an N vacancy near the interface of Si₃N₄ on the polar faces of GaN (1.5 Å into the amorphous Si3N4 from interface 1, the Ga face, (0001), of GaN against Si3N4, total charge +1, reaction: the N vacancy + H2 → 2 H on its cations) was studied in DFT (r2SCAN) (remark: one path at one site in one model; the bonds that change differ from those named; only H's modes are counted; not checked against measurements), where its ΔE_ZPE‡ (forward, H) equals -0.071 eV, its zero-point energy contribution to the forward reaction barrier for deuterium equals -0.050 eV, its change in reverse barrier height due to zero-point energy, H case equals -0.084 eV, its zero-point energy correction to the reverse barrier for deuterium equals -0.059 eV, its ZPE correction to ΔE_rxn with ordinary hydrogen (protium) equals 0.013 eV and its zero-point energy contribution to ΔE of reaction, with deuterium equals 0.009 eV.

Within DFT (r2SCAN), a Si dangling bond (backed by two C and one N) near the interface of nitrided SiO2 on 4H-SiC(11-20) (0.6 Å into the 4H-SiC from interface 2, total charge 0, reaction: Si• + H2O → Si-OH + H) (remark: one path at one site in one model; the bonds that change differ from those named; an end point may not be fully relaxed; the reactants have a lower arrangement; only H's modes are counted; not checked against measurements) is found to have a ΔE_ZPE‡ (forward, H) of -0.175 eV, a zero-point energy contribution to the forward reaction barrier for deuterium of -0.123 eV, a change in reverse barrier height due to zero-point energy, H case of 0.054 eV, a zero-point energy correction to the reverse barrier for deuterium of 0.038 eV, a ZPE correction to ΔE_rxn with ordinary hydrogen (protium) of -0.229 eV and a zero-point energy contribution to ΔE of reaction, with deuterium of -0.162 eV.

Within DFT (r2SCAN), a near-interface Si dangling bond with two O and one Si back-bonds at SiO₂ on Si(001) (model 2) (0.9 Å into the amorphous SiO2 from interface 1, total charge 0, reaction: Si• + H2 → Si-H + H) (remark: one path at one site in one model; the end is hardly a minimum; only H's modes are counted; the same calculation in HSE06 missed its lab check) is found to have a ΔE_ZPE‡ (forward, H) of -0.073 eV, a zero-point energy contribution to the forward reaction barrier for deuterium of -0.051 eV, a change in reverse barrier height due to zero-point energy, H case of -0.005 eV, a zero-point energy correction to the reverse barrier for deuterium of -0.004 eV, a ZPE correction to ΔE_rxn with ordinary hydrogen (protium) of -0.067 eV and a zero-point energy contribution to ΔE of reaction, with deuterium of -0.047 eV.

missing O atom near the interface of amorphous HfO₂ with amorphous Al₂O₃ (1.9 Å into the amorphous HfO2 from interface 1, total charge +1, reaction: H in the O vacancy → the vacancy + H on a nearby anion) was studied in DFT (r2SCAN) (remark: one path at one site in one model; only H's modes are counted; not checked against measurements), where its ΔE_ZPE‡ (forward, H) equals 0.000 eV, its zero-point energy contribution to the forward reaction barrier for deuterium equals 0.000 eV, its change in reverse barrier height due to zero-point energy, H case equals -0.123 eV, its zero-point energy correction to the reverse barrier for deuterium equals -0.087 eV, its ZPE correction to ΔE_rxn with ordinary hydrogen (protium) equals 0.123 eV and its zero-point energy contribution to ΔE of reaction, with deuterium equals 0.087 eV.

Within DFT (r2SCAN), a gallium dangling bond back-bonded to three nitrogen atoms near the interface of Si₃N₄ on polar Al₀.₂₅Ga₀.₇₅N faces (0.6 Å into the Al0.25Ga0.75N from interface 1, the metal face, (0001), of Al0.25Ga0.75N against Si3N4, total charge +1, reaction: Ga-H + H on an anion → bare Ga + H2) (remark: one path at one site in one model; only H's modes are counted; not checked against measurements) is found to have a ΔE_ZPE‡ (forward, H) of -0.134 eV, a zero-point energy contribution to the forward reaction barrier for deuterium of -0.095 eV, a change in reverse barrier height due to zero-point energy, H case of -0.017 eV, a zero-point energy correction to the reverse barrier for deuterium of -0.012 eV, a ZPE correction to ΔE_rxn with ordinary hydrogen (protium) of -0.116 eV and a zero-point energy contribution to ΔE of reaction, with deuterium of -0.082 eV.

Within DFT (r2SCAN), missing O atom near the interface of amorphous Al₂O₃ with amorphous In₃GaZn₂O₈ (5.1 Å into the amorphous Al2O3 from interface 2, total charge 0, reaction: the O vacancy + H2 → 2 H on its cations) (remark: one path at one site in one model; only H's modes are counted; not checked against measurements) is found to have a ΔE_ZPE‡ (forward, H) of -0.052 eV, a zero-point energy contribution to the forward reaction barrier for deuterium of -0.037 eV, a change in reverse barrier height due to zero-point energy, H case of -0.105 eV, a zero-point energy correction to the reverse barrier for deuterium of -0.075 eV, a ZPE correction to ΔE_rxn with ordinary hydrogen (protium) of 0.054 eV and a zero-point energy contribution to ΔE of reaction, with deuterium of 0.038 eV.

an N dangling bond (backed by three Si) near the interface of Si3N4 on Si(111) (5.2 Å into the amorphous Si3N4 from interface 1, total charge 0, reaction: N• + H2 → N-H + H) was studied in DFT (r2SCAN) (remark: one path at one site in one model; only H's modes are counted; not checked against measurements), where its ΔE_ZPE‡ (forward, H) equals -0.020 eV, its zero-point energy contribution to the forward reaction barrier for deuterium equals -0.014 eV, its change in reverse barrier height due to zero-point energy, H case equals 0.022 eV, its zero-point energy correction to the reverse barrier for deuterium equals 0.015 eV, its ZPE correction to ΔE_rxn with ordinary hydrogen (protium) equals -0.042 eV and its zero-point energy contribution to ΔE of reaction, with deuterium equals -0.030 eV.

Within DFT (r2SCAN), a C dangling bond (backed by three Si) near the interface of Al2O3 on 4H-SiC(0001) (0.9 Å into the 4H-SiC from interface 2, the C face, (000-1), of 4H-SiC against Al2O3, total charge 0, reaction: C• + H2 → C-H + H) (remark: one path at one site in one model; the released atom ends up bonded, not free; the start is hardly a minimum; the products have a lower arrangement; only H's modes are counted; the same calculation in HSE06 missed its lab check) is found to have a ΔE_ZPE‡ (forward, H) of -0.091 eV, a zero-point energy contribution to the forward reaction barrier for deuterium of -0.064 eV, a change in reverse barrier height due to zero-point energy, H case of -0.091 eV, a zero-point energy correction to the reverse barrier for deuterium of -0.065 eV, a ZPE correction to ΔE_rxn with ordinary hydrogen (protium) of 0.001 eV and a zero-point energy contribution to ΔE of reaction, with deuterium of 0.000 eV.

a regular O atom near the interface of amorphous HfO2 on amorphous InGaZnO4 (0.0 Å into the amorphous HfO2 from interface 1, total charge +1, reaction: O-H → H on another O, sought towards the channel's middle) was studied in DFT (r2SCAN) (remark: one path at one site in one model; may include a change elsewhere in the stack; only H's modes are counted; not checked against measurements), where its ΔE_ZPE‡ (forward, H) equals -0.146 eV, its zero-point energy contribution to the forward reaction barrier for deuterium equals -0.103 eV, its change in reverse barrier height due to zero-point energy, H case equals -0.146 eV, its zero-point energy correction to the reverse barrier for deuterium equals -0.103 eV, its ZPE correction to ΔE_rxn with ordinary hydrogen (protium) equals 0.000 eV and its zero-point energy contribution to ΔE of reaction, with deuterium equals 0.000 eV.

missing O atom near the interface of amorphous HfO₂ with amorphous SiO₂ (5.4 Å into the amorphous SiO2 from interface 1, total charge 0, reaction: Si-Si + H2 → Si-H + H-Si) was studied in DFT (r2SCAN) (remark: one path at one site in one model; the products have a lower arrangement; only H's modes are counted; not checked against measurements), where its ΔE_ZPE‡ (forward, H) equals 0.093 eV, its zero-point energy contribution to the forward reaction barrier for deuterium equals 0.066 eV, its change in reverse barrier height due to zero-point energy, H case equals -0.111 eV, its zero-point energy correction to the reverse barrier for deuterium equals -0.079 eV, its ZPE correction to ΔE_rxn with ordinary hydrogen (protium) equals 0.204 eV and its zero-point energy contribution to ΔE of reaction, with deuterium equals 0.144 eV.

missing O atom near the interface of amorphous SiO₂ with amorphous InGaZnO₄ (2.2 Å into the amorphous InGaZnO4 from interface 1, total charge 0, reaction: the O vacancy + H2 → 2 H on its cations) was studied in DFT (r2SCAN) (remark: one path at one site in one model; may include a change elsewhere in the stack; only H's modes are counted; not checked against measurements), where its ΔE_ZPE‡ (forward, H) equals -0.082 eV, its zero-point energy contribution to the forward reaction barrier for deuterium equals -0.058 eV, its change in reverse barrier height due to zero-point energy, H case equals -0.057 eV, its zero-point energy correction to the reverse barrier for deuterium equals -0.040 eV, its ZPE correction to ΔE_rxn with ordinary hydrogen (protium) equals -0.025 eV and its zero-point energy contribution to ΔE of reaction, with deuterium equals -0.018 eV.

Within DFT (r2SCAN), an As DB with three Ga back bonds near the HfO₂/(110) GaAs interface (1.2 Å into the GaAs from interface 2, the lower (110) face of GaAs against HfO2, total charge 0, reaction: As• + H2 → As-H + H) (remark: one path at one site in one model; the released atom ends up bonded, not free; only H's modes are counted; not checked against measurements) is found to have a ΔE_ZPE‡ (forward, H) of -0.101 eV, a zero-point energy contribution to the forward reaction barrier for deuterium of -0.072 eV, a change in reverse barrier height due to zero-point energy, H case of -0.121 eV, a zero-point energy correction to the reverse barrier for deuterium of -0.086 eV, a ZPE correction to ΔE_rxn with ordinary hydrogen (protium) of 0.020 eV and a zero-point energy contribution to ΔE of reaction, with deuterium of 0.014 eV.

Within DFT (r2SCAN), near-interface trivalent silicon (two Si back bonds, one O back bond), HfSiO₄ on Si(001) (0.6 Å into the Si from interface 2, the lower (001) face of Si against HfSiO4, total charge 0, reaction: Si• + HF → Si-F + H) (remark: one path at one site in one model; the released atom ends up bonded, not free; only H's modes are counted, with one too many at the saddle; not checked against measurements) is found to have a ΔE_ZPE‡ (forward, H) of -0.133 eV, a zero-point energy contribution to the forward reaction barrier for deuterium of -0.094 eV, a change in reverse barrier height due to zero-point energy, H case of -0.019 eV, a zero-point energy correction to the reverse barrier for deuterium of -0.014 eV, a ZPE correction to ΔE_rxn with ordinary hydrogen (protium) of -0.113 eV and a zero-point energy contribution to ΔE of reaction, with deuterium of -0.080 eV.

an As dangling bond (backed by two Ga and one As) near the interface of Al2O3 on As-terminated GaAs(001) (1.6 Å into the GaAs from interface 2, the lower As-terminated (001) face of GaAs against Al2O3, total charge 0, reaction: among the atoms of As• + HF, a step that breaks F-H and forms As-H) was studied in DFT (r2SCAN) (remark: one path at one site in one model; a more direct path may be much lower; only H's modes are counted; not checked against measurements), where its ΔE_ZPE‡ (forward, H) equals -0.134 eV, its zero-point energy contribution to the forward reaction barrier for deuterium equals -0.095 eV, its change in reverse barrier height due to zero-point energy, H case equals -0.084 eV, its zero-point energy correction to the reverse barrier for deuterium equals -0.059 eV, its ZPE correction to ΔE_rxn with ordinary hydrogen (protium) equals -0.050 eV and its zero-point energy contribution to ΔE of reaction, with deuterium equals -0.036 eV.

an O vacancy near the interface of SiO2 on Si0.75Ge0.25(001) strained to Si (0.1 Å into the amorphous SiO2 from interface 1, total charge 0, reaction: Si-Si + H2O → Si-OH + H-Si) was studied in DFT (r2SCAN) (remark: one path at one site in one model; only H's modes are counted, with one too many at the saddle; not checked against measurements), where its ΔE_ZPE‡ (forward, H) equals -0.124 eV, its zero-point energy contribution to the forward reaction barrier for deuterium equals -0.088 eV, its change in reverse barrier height due to zero-point energy, H case equals -0.044 eV, its zero-point energy correction to the reverse barrier for deuterium equals -0.031 eV, its ZPE correction to ΔE_rxn with ordinary hydrogen (protium) equals -0.080 eV and its zero-point energy contribution to ΔE of reaction, with deuterium equals -0.057 eV.

an S vacancy in the near-interface region of amorphous Al₂O₃ on a single MoS₂ layer (1.5 Å into the monolayer MoS2 from interface 1, total charge +1, reaction: H in the S vacancy → the vacancy + H on a nearby anion) was studied in r²SCAN+rVV10 (remark: one path at one site in one model; only H's modes are counted; not checked against measurements), where its ΔE_ZPE‡ (forward, H) equals 0.010 eV, its zero-point energy contribution to the forward reaction barrier for deuterium equals 0.007 eV, its change in reverse barrier height due to zero-point energy, H case equals -0.135 eV, its zero-point energy correction to the reverse barrier for deuterium equals -0.096 eV, its ZPE correction to ΔE_rxn with ordinary hydrogen (protium) equals 0.146 eV and its zero-point energy contribution to ΔE of reaction, with deuterium equals 0.103 eV.